First-principles data

We ran r2SCAN shifted to the HSE06 gap on ZnO (zinc oxide) (I4/m, #87) and found that its direct absorption edge (α = 1 μm⁻¹) is 2.85 eV, its calculated absorption onset relative to the band gap is 0.04 eV, its direct absorption edge (α = 10 μm⁻¹) is 3.51 eV, its direct-transition absorption coefficient α(589 nm) is 0.00 per μm and its η_max of an ideal 0.5 μm thick solar cell (direct transitions only) is 6.2 %. We ran r²SCAN on Ca2Ni3AuGe4 (P-4m2) and found that its volume is 17 Å^3/atom.